At the r²SCAN level, carbon at the oxygen position in alpha-quartz silicon(IV) oxide (net spin 0 μB at charge +2 and 1 μB at charge +1) (remark: one charge is never the lowest (negative U); such barriers missed their lab check, and real ones can be far lower) shows a Marcus capture barrier (electron capture at charge +2) of 2.47 eV, a classical capture barrier from the configuration-coordinate curves (hole capture at charge +1) of 0.00 eV and a Marcus capture barrier (hole capture at charge +1) of 0.00 eV. According to HISS, Na on Hf's site in monoclinic HfO2 (space group P21/c) (net spin 1 μB at charge 0 and 0 μB at charge -1, in a metastable form at charge 0) (remark: the host also self-traps holes; such barriers missed their lab check, and real ones can be far lower) has a Marcus capture barrier (hole capture at charge -1) of 0.00 eV. At the DD-r2SCAN level, silver at a substitutional site in diamond cubic elemental silicon (net spin 1 μB at charge 0 and 2 μB at charge -1) (remark: the spin is unsure; other motions may carry the capture; such barriers missed their lab check, and real ones can be far lower) shows a Marcus capture barrier (hole capture at charge -1) of 0.82 eV. At the HISS level, a missing carbon atom next to boron at the silicon position in 4H-carborundum (on the hexagonal site of C and the quasi-cubic site of Si, net spin 0 μB at charge +1 and 1 μB at charge 0, in a metastable form at charge +1) (remark: such barriers missed their lab check, and real ones can be far lower) shows a Marcus capture barrier (electron capture at charge +1) of 0.24 eV, a classical capture barrier from the configuration-coordinate curves (hole capture at charge 0) of 2.38 eV and a Marcus capture barrier (hole capture at charge 0) of 1.69 eV.